PBE+D3(BJ) predicts that SnMoSe4 (space group P21/m) has a formation energy per atom of -0.35 eV/atom.